Q: What does r2SCAN meta-GGA give for BeZn2CdTe4 (Pm)?
A: The lowest zone-centre optic mode frequency (negative when imaginary) is 42.65 cm⁻¹.

Q: What does r2SCAN meta-GGA give for MoAlGe (P3212) (on the lattice of MoSiGe)?
A: The lowest zone-centre optic mode frequency (negative when imaginary) is 101.8 cm⁻¹.

Q: What does r2SCAN meta-GGA give for 3R-AgInO2 (-1.2% uniaxial strain parallel to [1-100])?
A: The lowest zone-centre optic mode frequency (negative when imaginary) is 80.21 cm⁻¹.

Task: estimate the r2SCAN meta-GGA result for Pb4ZnS3Se2 (R3m, no. 160).
Answer: lowest zone-centre optic mode frequency (negative when imaginary) -39.45 cm⁻¹

Task: estimate the DFT (PBEsol) result for NaAgTe (P4/nmm, no. 129).
Answer: lowest zone-centre optic mode frequency (negative when imaginary) 31.16 cm⁻¹

Q: What does PET-MAD-S 1.6+D3(BJ) (machine-learned potential) give for InAl4As4P (R3m, no. 160)?
A: The lowest zone-centre optic mode frequency (negative when imaginary) is 42.07 cm⁻¹, the average lattice thermal conductivity at 300 K is 25.02 W m⁻¹ K⁻¹, the phonon thermal conductivity perpendicular to the c-axis at 300 K is 31.74 W m⁻¹ K⁻¹, the c-axis κ_lat at 300 K is 11.59 W m⁻¹ K⁻¹ and the directionally averaged lattice thermal conductivity at 300 K without isotope scattering is 25.04 W m⁻¹ K⁻¹.

Q: What does HSE06 hybrid DFT give for Zr6RhNi (Pm-3)?
A: The lowest zone-centre optic mode frequency (negative when imaginary) is 79.46 cm⁻¹.

Q: What does DFT (PBEsol) give for Ba2HFCl2 (P-4m2)?
A: The lowest zone-centre optic mode frequency (negative when imaginary) is 81.26 cm⁻¹, the mean clamped-ion dielectric constant is 3.439, the static refractive index n(0) averaged over directions is 1.855 and the signed birefringence (nε − nω) is -0.003.

Q: What does PET-MAD-S 1.6 (machine-learned potential) give for In2Al3As5 (I-4m2, no. 119) (at 2 gigapascals)?
A: The lowest zone-centre optic mode frequency (negative when imaginary) is 48.36 cm⁻¹.

Task: estimate the r2SCAN meta-GGA result for TiPtSi (F-43m, no. 216) (at 2 gigapascals).
Answer: lowest zone-centre optic mode frequency (negative when imaginary) 262.1 cm⁻¹, average lattice thermal conductivity at 300 K 31.40 W m⁻¹ K⁻¹ and directionally averaged lattice thermal conductivity at 300 K without isotope scattering 32.93 W m⁻¹ K⁻¹

Q: What does DFT (PBEsol) give for Ca4Pt2FeNiN2 (I4/mmm, no. 139) (biaxially strained by -0.8% in the (001) plane)?
A: The lowest zone-centre optic mode frequency (negative when imaginary) is 37.14 cm⁻¹.

Task: estimate the SevenNet-0 (machine-learned potential) result for Li2NbAsO6 (R-3).
Answer: lowest zone-centre optic mode frequency (negative when imaginary) 106.6 cm⁻¹